{"compound": "NbNiRhIr", "space_group": "Pmmm", "method": "DFT (r2SCAN)", "n(Nb 4d) per atom summed over filled states": 4.1, "centroid of the occupied Nb 4d PDOS (EF = 0) [eV]": -3.67, "n(Ni 3d) per atom summed over filled states": 8.7, "centroid of the occupied Ni 3d PDOS (EF = 0) [eV]": -2.17, "n(Rh 4d) per atom summed over filled states": 8.2, "centroid of the occupied Rh 4d PDOS (EF = 0) [eV]": -3.25}
{"compound": "Ag6ZnAl2", "space_group": "C2/c", "method": "DFT (r2SCAN)", "n(Ag 4d) per atom summed over filled states": 9.8, "centroid of the occupied Ag 4d PDOS (EF = 0) [eV]": -5.52, "n(Zn 3d) per atom summed over filled states": 10, "centroid of the occupied Zn 3d PDOS (EF = 0) [eV]": -7.86, "n(Al 3p) per atom summed over filled states": 2.6, "centroid of the occupied Al 3p PDOS (EF = 0) [eV]": -3.77}
{"compound": "Mg2TaWO6", "space_group": "R3", "method": "r2SCAN+U", "n(Ta 5d) per atom summed over filled states": 2.4, "centre of gravity of the occupied Ta 5d states with respect to the top of the valence band [eV]": -5.80, "n(W 5d) per atom summed over filled states": 4.0, "centre of gravity of the occupied W 5d states with respect to the top of the valence band [eV]": -2.66, "n(O 2p) per atom summed over filled states": 5.1, "centre of gravity of the occupied O 2p states with respect to the top of the valence band [eV]": -4.36}
{"compound": "BaMn3Fe3O11", "space_group": "Cmcm", "method": "r2SCAN+U", "n(Ba 5p) per atom summed over filled states": 5.9, "centre of gravity of the occupied Ba 5p states with respect to the top of the valence band [eV]": -11.30, "n(Mn 3d) per atom summed over filled states": 4.8, "centre of gravity of the occupied Mn 3d states with respect to the top of the valence band [eV]": -4.68, "n(Fe 3d) per atom summed over filled states": 5.7, "centre of gravity of the occupied Fe 3d states with respect to the top of the valence band [eV]": -6.42}
{"compound": "ScAuGaAl", "space_group": "Pmmm", "method": "DFT (r2SCAN)", "n(Ga 4p) per atom summed over filled states": 2.4, "centroid of the occupied Ga 4p PDOS (EF = 0) [eV]": -3.32, "n(Al 3p) per atom summed over filled states": 2.2, "centroid of the occupied Al 3p PDOS (EF = 0) [eV]": -3.67}
{"compound": "Ca3Bi4", "space_group": "Cmcm", "method": "r2SCAN+rVV10", "n(Bi 6s) per atom summed over filled states": 1.9, "centroid of the occupied Bi 6s PDOS (EF = 0) [eV]": -10.82, "n(Bi 6p) per atom summed over filled states": 4.0, "centroid of the occupied Bi 6p PDOS (EF = 0) [eV]": -2.36}
{"compound": "Y8Mg", "space_group": "Fmmm", "method": "DFT (r2SCAN)", "n(Y 4d) per atom summed over filled states": 2.1, "centroid of the occupied Y 4d PDOS (EF = 0) [eV]": -0.95}
{"compound": "Ba5Zr2N6", "space_group": "P-1", "method": "DFT (r2SCAN)", "n(Ba 5p) per atom summed over filled states": 5.9, "centre of gravity of the occupied Ba 5p states with respect to the top of the valence band [eV]": -12.28, "n(Zr 4d) per atom summed over filled states": 2.6, "centre of gravity of the occupied Zr 4d states with respect to the top of the valence band [eV]": -1.73, "n(N 2p) per atom summed over filled states": 4.5, "centre of gravity of the occupied N 2p states with respect to the top of the valence band [eV]": -1.07}
{"compound": "Pd2S3", "space_group": "Cmcm", "method": "r2SCAN+rVV10", "n(Pd 4d) per atom summed over filled states": 8.9, "centre of gravity of the occupied Pd 4d states with respect to the top of the valence band [eV]": -3.39, "n(S 3p) per atom summed over filled states": 4.3, "centre of gravity of the occupied S 3p states with respect to the top of the valence band [eV]": -4.38}
{"compound": "CuIn3P2Te2", "space_group": "P-4m2", "method": "r2SCAN+rVV10", "n(Cu 3d) per atom summed over filled states": 9.8, "centre of gravity of the occupied Cu 3d states with respect to the top of the valence band [eV]": -2.20, "n(In 5s) per atom summed over filled states": 1.1, "centre of gravity of the occupied In 5s states with respect to the top of the valence band [eV]": -6.68, "n(In 5p) per atom summed over filled states": 1.7, "n(P 3p) per atom summed over filled states": 3.8}
{"compound": "disodium tetrafluoroberyllate", "space_group": "P21/c", "method": "DFT (r2SCAN)", "n(F 2p) per atom summed over filled states": 5.7, "centre of gravity of the occupied F 2p states with respect to the top of the valence band [eV]": -1.20}
{"compound": "Sc6Co5Pt", "space_group": "Cmmm", "method": "DFT (r2SCAN)", "n(Sc 3d) per atom summed over filled states": 2.0, "centroid of the occupied Sc 3d PDOS (EF = 0) [eV]": -1.82, "n(Co 3d) per atom summed over filled states": 7.9, "centroid of the occupied Co 3d PDOS (EF = 0) [eV]": -1.69, "n(Pt 5d) per atom summed over filled states": 9.0, "centroid of the occupied Pt 5d PDOS (EF = 0) [eV]": -3.94}
{"compound": "Pt2TiAl", "space_group": "I4/mmm", "method": "DFT (r2SCAN)", "n(Pt 5d) per atom summed over filled states": 9.0, "centroid of the occupied Pt 5d PDOS (EF = 0) [eV]": -4.26, "n(Ti 3d) per atom summed over filled states": 2.8, "centroid of the occupied Ti 3d PDOS (EF = 0) [eV]": -2.82, "n(Al 3p) per atom summed over filled states": 2.4, "centroid of the occupied Al 3p PDOS (EF = 0) [eV]": -4.30}
{"compound": "KMnSbSe3", "space_group": "P21/m", "method": "r2SCAN+rVV10", "n(K 3p) per atom summed over filled states": 6.0, "centre of gravity of the occupied K 3p states with respect to the top of the valence band [eV]": -13.63, "n(Mn 3d) per atom summed over filled states": 5.4, "centre of gravity of the occupied Mn 3d states with respect to the top of the valence band [eV]": -2.50, "n(Sb 5s) per atom summed over filled states": 1.9, "centre of gravity of the occupied Sb 5s states with respect to the top of the valence band [eV]": -7.98}
{"compound": "HfZrCu2Si4", "space_group": "P4mm", "method": "DFT (r2SCAN)", "n(Hf 5d) per atom summed over filled states": 3.4, "centroid of the occupied Hf 5d PDOS (EF = 0) [eV]": -2.58, "n(Zr 4d) per atom summed over filled states": 3.4, "centroid of the occupied Zr 4d PDOS (EF = 0) [eV]": -2.26, "n(Cu 3d) per atom summed over filled states": 9.7, "centroid of the occupied Cu 3d PDOS (EF = 0) [eV]": -3.66}
{"compound": "VWRu2", "space_group": "P4/mmm", "method": "DFT (r2SCAN)", "n(V 3d) per atom summed over filled states": 3.8, "centroid of the occupied V 3d PDOS (EF = 0) [eV]": -3.11, "n(W 5d) per atom summed over filled states": 4.8, "centroid of the occupied W 5d PDOS (EF = 0) [eV]": -2.92, "n(Ru 4d) per atom summed over filled states": 7.3, "centroid of the occupied Ru 4d PDOS (EF = 0) [eV]": -3.31}